Computed values

m-ZrO2(-111) hydroxylated with 4.5 bridging OH nm⁻², HfCl4 adsorbed on a full inhibitor layer of butanethiol (bound by BuSH + OH* → C4H9S* + H2O; 3.0 per nm²), less one molecule per cell,, 1.33 nm² cell by r²SCAN+rVV10 -> nearest-neighbor distance from the molecule's Cl to surface Zr 2.68 Å, minimum interatomic distance between Hf of the adsorbed molecule and S of the inhibitor layer 2.57 Å, nearest-neighbor distance from the molecule's Hf to surface O 2.12 Å, vertical position of the precursor's Hf atom relative to the topmost non-hydrogen atom of the unperturbed layer, positive above -2.8 Å, net Bader charge of the adsorbed molecule -0.18 e